MgPb4S2Se3 [No. 166]; DFT-PBEsol; second-order elastic constant C33 87.06 GPa; second-order elastic constant C44 43.83 GPa; VRH Poisson's ratio 0.281; polycrystalline P-wave velocity 3.628 km s⁻¹; transverse elastic wave velocity in the polycrystal 2.002 km s⁻¹; Debye temperature (elastic) 225.1 K
Cu3TaZr2 [No. 123]; DFT-r2SCAN (remark: doubtful: the cells may be in different spin or electronic states, so their differences needn't come from the stated change); density of electronic states g(E) within roughly 0.2 eV on either side of the Fermi level 1.015 states/eV per atom
Ir3Si [No. 140], (001) plane strained biaxially by +4.5%; DFT-r2SCAN; atomic volume 14 Å^3/atom
Co3Si [No. 221], AFM stacking of FM (111) layers; PBEsol+SOC; calculated electronic band gap 0.0 eV; vs observed: Co3Si (phase not stated): band gap = 0 eV (metallic, no gap)
Ba3IrO6 [No. 12], (010) plane strained biaxially by -1.2%; DFT-HSE06; maximum first-shell Ir–neighbour separation r_max 1.935 Å; (010) out-of-plane strain 1.239 %
AgCo2Mg6 [No. 164]; DFT-r2SCAN; density of electronic states g(E) within roughly 0.2 eV on either side of the Fermi level 0.380 states/eV per atom; spin polarization near E_F -24.51 %; G_VRH 32.49 GPa; Young's modulus (Voigt–Reuss–Hill average) 81.39 GPa; second-order elastic constant C11 113.3 GPa; second-order elastic constant C12 33.09 GPa
NiPW [No. 189], -2.4% [0001] uniaxial strain; DFT-HSE06; density of electronic states g(E) within roughly 0.2 eV on either side of the Fermi level 0.551 states/eV per atom
Ge5S3Te2 [No. 71]; HISS; calculated direct gap E_g,dir 0.317 eV
Ag2MgS2Se2Si [No. 5]; DFT-PBEsol; frequency of the lowest Γ-point optical mode (negative values denote imaginary frequencies) 41.16 1/cm
As7Ga6In [No. 160]; vdW-DF-C09 (remark: doubtful: it includes the strain energy of another functional's geometry); formation enthalpy -0.3 eV/atom
Ni2AuIn4 [R-3m]; DFT-r2SCAN; density of electronic states g(E) within roughly 0.2 eV on either side of the Fermi level 0.452 states/eV per atom; G_VRH 29.95 GPa; Young's modulus (Voigt–Reuss–Hill average) 81.07 GPa; VRH Poisson's ratio 0.353; polycrystalline P-wave velocity 3.765 km s⁻¹; transverse elastic wave velocity in the polycrystal 1.793 km s⁻¹
Mg2S2Te3Zn3 [No. 160]; r2SCAN+rVV10 (remark: doubtful: it includes the strain energy of another functional's geometry); formation enthalpy -0.9 eV/atom
Cd3PbS4 [No. 6]; DFT-HSE06; formation enthalpy -0.6 eV/atom
CaO8P2Si [No. 15]; MACE-MPA-0+D3(BJ) (machine-learned potential); bulk modulus B_0 90 GPa
boron monoselenide (BSe) [No. 166], under 4 GPa; HSE03; calculated electronic band gap 2.0 eV
MgSe4Zn3 [No. 215]; DFT-PBEsol; hole effective mass m_h* harmonically averaged over directions 0.276 m0; G_VRH 23.77 GPa; Young's modulus (Voigt–Reuss–Hill average) 62.98 GPa; second-order elastic constant C11 79.66 GPa; second-order elastic constant C12 50.05 GPa